## Si: silicon with 3 Si added, in charge state +2, structure d388e3
PBEsol results
energy change from the start: -0.75 eV